According to PBE, BaSrF4 (R-3m) has an elastic constant C33 of 93.06 GPa and an elastic constant C44 of 28.92 GPa. According to PBEsol, GeSeTh (I4/mmm, #139) has an elastic constant C33 of 154.1 GPa, an elastic constant C44 of 55.62 GPa and a Poisson's ratio (Hill average) of 0.260. At the PBE level, HfTa2C3 (P-3m1) shows an elastic constant C33 of 541.6 GPa and an elastic constant C44 of 241.4 GPa. According to PBE+D3(BJ), GeSe₆Sn₂ (P3̄1m, #162) has an elastic constant C33 of 32.08 GPa and an elastic constant C44 of 9.35 GPa. According to LDA, ordered Sn₀.₇₅Ge₀.₂₅I₂ (R3̄m, #166) has an elastic constant C33 of 22.99 GPa, an elastic constant C44 of 5.60 GPa, a highest zone-centre vibration of the computed cell of 155.7 cm⁻¹, an energy of mixing from GeI2 and SnI2 in the R-3m structure of 5.130 meV/atom and a Poisson's ratio (Hill average) of 0.299. At the GFN1-xTB (tight binding) level, Ge9Si (R3m) shows an elastic constant C33 of 124.4 GPa and an elastic constant C44 of 31.12 GPa. At the PBEsol level, ordered Hf₀.₅Zr₀.₅N (P6̄m2, #187) shows an elastic constant C33 of 564.7 GPa, an elastic constant C44 of 138.2 GPa, a Poisson's ratio (Hill average) of 0.242, a longitudinal speed of sound in a polycrystal of 6.867 km/s, a transverse speed of sound in a polycrystal of 4.005 km/s and an elastic Debye temperature of 584.8 K. According to PBEsol, Sc2AlBiO6 (R3) has an elastic constant C33 of 217.4 GPa, an elastic constant C44 of 77.11 GPa, a highest zone-centre vibration of the computed cell of 669.3 cm⁻¹, an energy of mixing from Sc3BiO6 and Al3BiO6 in the R3 structure of -11.81 meV/atom, a Poisson's ratio (Hill average) of 0.295 and a longitudinal speed of sound in a polycrystal of 6.598 km/s. At the PBEsol level, CCr₂NNb₂ (P4mm, #99) shows an elastic constant C33 of 535.4 GPa, an elastic constant C44 of 127.1 GPa, a Poisson's ratio (Hill average) of 0.257, a longitudinal speed of sound in a polycrystal of 8.201 km/s, a transverse speed of sound in a polycrystal of 4.691 km/s and an elastic Debye temperature of 695.9 K. At the AM05 level, Al₄CuZn (I422, #97) shows an elastic constant C33 of 201.5 GPa and an elastic constant C44 of 46.70 GPa. According to PBEsol, zinc metasilicate (R3c, #161) has an elastic constant C33 of 382.3 GPa, an elastic constant C44 of 127.4 GPa, a highest zone-centre vibration of the computed cell of 812.7 cm⁻¹, a Poisson's ratio (Hill average) of 0.255, a longitudinal speed of sound in a polycrystal of 8.927 km/s and a transverse speed of sound in a polycrystal of 5.118 km/s. According to PBE, CdInO₄Sc (R3m, #160) has an elastic constant C33 of 216.4 GPa, an elastic constant C44 of 27.72 GPa, a Poisson's ratio (Hill average) of 0.375, a longitudinal speed of sound in a polycrystal of 5.681 km/s, a transverse speed of sound in a polycrystal of 2.543 km/s and an elastic Debye temperature of 352.4 K.